DFT results

| Compound | Space group | System | Method | Remark | Result |
|---|---|---|---|---|---|
| ZrAl | Cmcm, orthorhombic | Al vacancy (V(Al)) | DFT (PBEsol) | the same calculation in r2SCAN missed its lab check on diffusion in compounds | effective formation energy at 300 °C and exact stoichiometry 2.18 eV |
| Nb adatom on Al/Nb-terminated D022 Al3Nb(112) | - | ideal bulk-truncated surface | r2SCAN meta-GGA | not checked against measurements; its lowest form is Nb on Al's site plus Al adatom; uses lower magnetic states in which it wasn't relaxed | effective energy of formation at 300 °C with respect to the bulk stoichiometric crystal 2.33 eV |
| the Si adatom on Si-terminated C49 HfSi2(021) | - | ideal cut | DFT (PBEsol) | not checked against measurements; another, rearranged cut of this plane is lower; this ideal face wouldn't be stable in equilibrium | effective energy of formation at 300 °C with respect to the bulk stoichiometric crystal -0.29 eV |
| the Pt vacancy on Al-terminated fluorite PtAl2(111) | - | ideal cut, lowest-energy termination | DFT (PBEsol) | not checked against measurements | effective energy of formation at 300 °C with respect to the bulk stoichiometric crystal 1.41 eV |
| the Ca vacancy on Ca/Si-terminated CrB-type CaSi(001) | - | ideal cut | DFT (PBEsol) | not checked against measurements; its lowest form is Si vacancy plus Si on Ca's site; may not be converged with the cell's size; this ideal face wouldn't be stable in equilibrium | effective energy of formation at 300 °C with respect to the bulk stoichiometric crystal 0.86 eV |
| the Si vacancy on Hf/Si-terminated FeB-type HfSi(001) | - | ideal cut, lowest-energy termination | r2SCAN meta-GGA | not checked against measurements; uses lower magnetic states in which it wasn't relaxed; this ideal face wouldn't be stable in equilibrium | effective energy of formation at 300 °C with respect to the bulk stoichiometric crystal 1.61 eV |
| Sc adatom on Al-terminated L12 Al3Sc(210) | - | bulk-terminated, minimum-surface-energy termination | r2SCAN meta-GGA | not checked against measurements; uses lower magnetic states in which it wasn't relaxed; this ideal face wouldn't be stable in equilibrium | effective energy of formation at 300 °C with respect to the bulk stoichiometric crystal -0.06 eV |
| the Al adatom on Al-terminated θ-CuAl2(110) | - | top atoms shifted to the lowest form found in the cut's own cell | RPBE | not checked against measurements | effective energy of formation at 300 °C with respect to the bulk stoichiometric crystal 0.32 eV |
| Mo3Si | Pm-3n, cubic | V_Mo-V_Si divacancy | DFT (PBEsol) | the same calculation in r2SCAN missed its lab check on diffusion in compounds | effective formation energy at 300 °C and exact stoichiometry 5.28 eV |
| Al adatom on Al/Mo-terminated A15 Mo3Al(100) | - | bulk-terminated, minimum-surface-energy termination | RPBE | not checked against measurements; this ideal face wouldn't be stable in equilibrium | effective energy of formation at 300 °C with respect to the bulk stoichiometric crystal -0.26 eV |
| isolated Ca adatom on C15-type Al2Ca(311) with Ca termination | - | bulk-terminated, minimum-surface-energy termination | r2SCAN meta-GGA | not checked against measurements; uses lower magnetic states in which it wasn't relaxed; this ideal face wouldn't be stable in equilibrium | effective energy of formation at 300 °C with respect to the bulk stoichiometric crystal 0.32 eV |
| NiAl | Pm-3m, cubic | Al_Ni–V_Ni defect complex | r2SCAN meta-GGA | this method missed its lab check on diffusion in compounds | effective formation energy at 300 °C and exact stoichiometry 2.80 eV |
| Al vacancy on the Al-terminated (100) surface of C2/m Al8Mo3 | - | ideal bulk cut, most stable termination, unit cell with β = 101° | DFT (PBEsol) | not checked against measurements | effective energy of formation at 300 °C with respect to the bulk stoichiometric crystal 0.74 eV |
| the Al vacancy on Al-terminated D019 Al3Y(10-11) | - | ideal cut, lowest-energy termination | RPBE | not checked against measurements; uses lower magnetic states in which it wasn't relaxed; this ideal face wouldn't be stable in equilibrium | effective energy of formation at 300 °C with respect to the bulk stoichiometric crystal 0.21 eV |
| LaSi2 | I4_1/amd, tetragonal | Si vacancy (V(Si)) | r2SCAN meta-GGA | this method missed its lab check on diffusion in compounds | effective formation energy at 300 °C and exact stoichiometry 0.75 eV |
| Zr2Si | I4/mcm, tetragonal | Zr vacancy (V(Zr)) | r2SCAN meta-GGA | this method missed its lab check on diffusion in compounds; uses lower magnetic states in which it wasn't relaxed | effective formation energy at 300 °C and exact stoichiometry 3.82 eV |
| CoSi2 | Fm-3m, cubic | Si_Co–V_Co defect complex | RPBE | the same calculation in r2SCAN missed its lab check on diffusion in compounds | effective formation energy at 300 °C and exact stoichiometry 1.42 eV |
| Al adatom on the Al/Au-terminated (10-1) surface of P21/m AuAl | - | ideal bulk cut, most stable termination, unit cell with β = 92° | RPBE | not checked against measurements; may depend on the cell's size; this ideal face wouldn't be stable in equilibrium | effective energy of formation at 300 °C with respect to the bulk stoichiometric crystal -0.10 eV |
| Mo5Si3 | I4/mcm | Mo on Si's site paired with one Si vacancy | RPBE | the same calculation in r2SCAN missed its lab check on diffusion in compounds | effective formation energy at 300 °C and exact stoichiometry 2.27 eV |
| Ni2Si | Pnma, orthorhombic | V_Ni-V_Si divacancy | r2SCAN meta-GGA | this method missed its lab check on diffusion in compounds | effective formation energy at 300 °C and exact stoichiometry 1.77 eV |
| Os monovacancy on the Al termination of CsCl-type OsAl(111) | - | bulk-terminated, minimum-surface-energy termination | r2SCAN meta-GGA | not checked against measurements; may depend on the cell's size; uses lower magnetic states in which it wasn't relaxed; this ideal face wouldn't be stable in equilibrium | effective energy of formation at 300 °C with respect to the bulk stoichiometric crystal -0.95 eV |
| AuAl2 | Fm-3m, cubic | Au interstitial (Au(i)) | RPBE | not checked against measurements | effective formation energy at 300 °C and exact stoichiometry 1.30 eV |
| RuAl | Pm-3m, cubic | Ru vacancy (V(Ru)) | r2SCAN meta-GGA | this method missed its lab check on diffusion in compounds; uses lower magnetic states in which it wasn't relaxed | effective formation energy at 300 °C and exact stoichiometry 1.53 eV |
| Pd2Si | P-62m, hexagonal | Si vacancy (V(Si)) | DFT (PBEsol) | the same calculation in r2SCAN missed its lab check on diffusion in compounds; the crystal distorts easily, so it may depend on the cell | effective formation energy at 300 °C and exact stoichiometry 1.76 eV |
| surface V_Os on OsSi(110) (CsCl prototype, Os/Si termination) | - | ideal bulk-truncated surface | RPBE | not checked against measurements; this ideal face wouldn't be stable in equilibrium | effective energy of formation at 300 °C with respect to the bulk stoichiometric crystal 0.12 eV |
| Al3Zr | I4/mmm, tetragonal | Zr interstitial (Zr(i)), D0_23 structure | r2SCAN meta-GGA | not checked against measurements; its lowest form is Zr on Al's site plus Al interstitial | effective formation energy at 300 °C and exact stoichiometry 3.68 eV; complex binding energy (Zr on Al's site and Al interstitial, positive means attraction) 0.23 eV |
| ScAl | Pm-3m | Sc on Al's site paired with one Al vacancy | DFT (PBEsol) | the same calculation in r2SCAN missed its lab check on diffusion in compounds | effective formation energy at 300 °C and exact stoichiometry 2.05 eV |
| Al3V | I4/mmm, tetragonal | V–vacancy pair on the Al sublattice, Al3Ti-type structure | DFT (PBEsol) | the same calculation in r2SCAN missed its lab check on diffusion in compounds; uses lower magnetic states in which it wasn't relaxed | effective formation energy at 300 °C and exact stoichiometry 2.81 eV |
| Ti adatom on Al/Ti-terminated D022 Al3Ti(112) | - | ideal bulk-truncated surface | DFT (PBEsol) | not checked against measurements; its lowest form is Ti on Al's site plus Al adatom; uses lower magnetic states in which it wasn't relaxed; this ideal face wouldn't be stable in equilibrium | effective energy of formation at 300 °C with respect to the bulk stoichiometric crystal 2.08 eV |
| the Hf vacancy on Hf-terminated CuAl2-type Hf2Si(110) | - | top atoms shifted to the lowest form found in the cut's own cell | RPBE | not checked against measurements; uses lower magnetic states in which it wasn't relaxed; this form of the face wouldn't be stable in equilibrium | effective energy of formation at 300 °C with respect to the bulk stoichiometric crystal 0.53 eV |
| the Si vacancy on Si-terminated MnP-type NiSi(101) | - | top atoms shifted to the lowest form found in the cut's own cell | RPBE | not checked against measurements; this form of the face wouldn't be stable in equilibrium | effective energy of formation at 300 °C with respect to the bulk stoichiometric crystal 0.50 eV |
| adsorbed Si atom on C49 TiSi2(110) with Si termination | - | top atoms rearranged into the most stable geometry found in the bulk-terminated surface cell | DFT (PBEsol) | not checked against measurements; its lowest form is 2 × Si vacancy plus 3 × Si adatom; a lower form of the defect may exist; may not be converged with the cell's size; uses lower magnetic states in which it wasn't relaxed; another, rearranged cut of this plane is lower; this form of the face wouldn't be stable in equilibrium | effective energy of formation at 300 °C with respect to the bulk stoichiometric crystal -1.78 eV |